We ran HSE06 on the (110) surface of Y3Cu2Zn4 (C2/m) (7.9 Å film) and found that its calculated band gap is 0.0 eV.

When a neutral In interstitial in Y2ScInN4 (Pmm2) (32-atom cell, from the pure elements) is calculated with LDA (remark: doubtful: it includes the strain energy of another functional's geometry), the formation energy is 7.1 eV.